Compound	Symmetry	Theory	Lowest optical phonon at the zone centre (negative if imaginary) [cm⁻¹]
Pd5GeP	P4/mmm	SevenNet-0 (machine-learned potential)	47.31